{"formula": "2H-aluminum nitride", "case": "Zr–N complex (Zr_Al–N_i), net charge -2 e", "xc": "DFT (r2SCAN)", "remark": "such values missed their lab check, which had only other elements", "Al 2p binding-energy shift from the defect-free crystal in the initial-state approximation (average of 2 atoms 2.2 Å from the defect center) [eV]": -1.04, "Al 2p binding-energy shift from the defect-free crystal in the initial-state approximation (average of 2 atoms 2.3 Å from the defect center) [eV]": -1.03, "Al 2p XPS binding energy shift from the pristine host (initial-state approximation, one atom 3.0 Å away from the defect center) [eV]": -1.14, "Al 2p XPS binding energy shift from the pristine host (initial-state approximation, one atom 3.3 Å away from the defect center) [eV]": -0.89, "Al 2p XPS binding energy shift from the pristine host (initial-state approximation, one atom 3.5 Å away from the defect center) [eV]": -1.43, "Al 2p XPS binding energy shift from the pristine host (initial-state approximation, one atom 4.7 Å away from the defect center) [eV]": -1.67}
{"formula": "corundum (aluminum oxide)", "case": "C–Si complex (C_Al–Si_Al), net charge 0 e", "xc": "DFT (r2SCAN)", "remark": "such values missed their lab check, which had only other elements", "Al 2p XPS binding energy shift from the pristine host (initial-state approximation, one atom 2.6 Å away from the defect center) [eV]": 0.19, "Al 2p XPS binding energy shift from the pristine host (initial-state approximation, one atom 3.9 Å away from the defect center) [eV]": 0.01}